First-principles data

When Mn2CuTe4(311) [Fd-3m, #227] is calculated with DFT-r2SCAN, the surface energy is 0.43 J/m2.
When Ag3NSeO3(10-14) [R3c, #161] is calculated with DFT-r2SCAN (remark: may be polar), the surface energy is 0.61 J/m2.
When the (10-11) surface of Ca3SiO5 [P63mc] is calculated with DFT-r2SCAN (remark: may be polar), the surface energy is 1.22 J/m2.
We ran DFT-r2SCAN on SnGaMn(001) [I4/mmm, #139] and found that its surface energy is 0.76 J/m2.
When Zr2SrRaO6(100) [P4/mmm, #123] is calculated with DFT-r2SCAN, the surface energy is 1.14 J/m2.
When CdPbAg2Te3S(021) [Cm, #8] is calculated with r2SCAN+rVV10, the surface energy is 0.38 J/m2.
We ran r2SCAN+rVV10 on AsTe3(10-11) [R-3m, #166] (remark: perhaps lowered by a distortion) and found that its surface energy is 0.26 J/m2.
When the (110) surface of CaTm2Te4 [P2/m] is calculated with DFT-r2SCAN, the surface energy is 0.48 J/m2.
When Hf2YN3(10-13) [P-3m1, #164] is calculated with DFT-r2SCAN, the surface energy is 1.78 J/m2.
When the (001) facet of AlCl3 (aluminum trichloride) [C2/m, #12] is calculated with r2SCAN+rVV10, the surface energy is 0.10 J/m2.
We ran DFT-r2SCAN on calcium-ferrite-type CaCr2O4(101) and found that its surface energy is 1.97 J/m2.
When Zr2O(01-12) [P-3m1, #164] is calculated with DFT-r2SCAN, the surface energy is 1.69 J/m2.
When the (110) facet of YNi2B2C (yttrium nickel borocarbide) [I4/mmm, #139] (no spin) is calculated with DFT-r2SCAN, the surface energy is 1.90 J/m2.
We ran DFT-r2SCAN on the (100) facet of AlSb (aluminium antimonide) [F-43m, #216] and found that its surface energy is 0.88 J/m2.
When GaAg2Te3(101) [Imm2, #44] is calculated with r2SCAN+rVV10 (remark: perhaps lowered by a distortion), the surface energy is 0.36 J/m2.
We ran r2SCAN+rVV10 on Mo3Nb(310) [Fm-3m, #225] and found that its surface energy is 3.62 J/m2.
When BeCu2SiTe4(101) [I-4, #82] is calculated with r2SCAN+rVV10, the surface energy is 0.58 J/m2.
We ran DFT-r2SCAN on Ru6LiP4(11-21) [P-6m2, #187] and found that its surface energy is 1.98 J/m2.
When L21 GaNbNi2(311) (no spin) is calculated with DFT-r2SCAN, the surface energy is 2.22 J/m2.
We ran DFT-r2SCAN on the (110) surface of Hf3Al3C [Fd-3m] and found that its surface energy is 1.98 J/m2.
We ran DFT-r2SCAN on the (01-11) surface of ZrTi2N2 [P-3m1] and found that its surface energy is 1.66 J/m2.
When HgRh4Sc3(11-20) [R-3m, #166] is calculated with DFT-r2SCAN, the surface energy is 1.66 J/m2.
We ran DFT-r2SCAN on Al4SbP3(331) [P-43m, #215] (remark: may be polar) and found that its surface energy is 1.06 J/m2.
When Mg4BaSi2(151) [Cmmm, #65] is calculated with DFT-r2SCAN, the surface energy is 0.77 J/m2.
When NiNb3(210) [Pm-3n, #223] (no spin) is calculated with DFT-r2SCAN, the surface energy is 2.57 J/m2.
We ran DFT-r2SCAN on the (041) surface of TbMn4Si2 [Cmmm] and found that its surface energy is 1.52 J/m2.
We ran DFT-r2SCAN on Cr2ZnTe4(311) [Fd-3m, #227] and found that its surface energy is 0.56 J/m2.
When Ir3Fe13(001) [P4/mmm, #123] is calculated with DFT-r2SCAN, the surface energy is 2.73 J/m2.
We ran r2SCAN+rVV10 on InCdAgSe3(110) [I-42d, #122] and found that its surface energy is 0.46 J/m2.
Experimentally, Fe2O3 (haematite, R-3c) has a mean surface energy of 1.357 J/m² (surface free energy in vacuo). When the (001) surface of post-perovskite Fe2O3 [Cmcm] is calculated with r2SCAN+U, the surface energy is 1.03 J/m2.
When CdBa(321) [Pm-3m, #221] is calculated with DFT-r2SCAN (remark: perhaps lowered by a distortion), the surface energy is 0.49 J/m2.
We ran DFT-r2SCAN on the (001) surface of Rb5Sb2As2 [C2/m] (remark: perhaps lowered by a distortion) and found that its surface energy is 0.20 J/m2.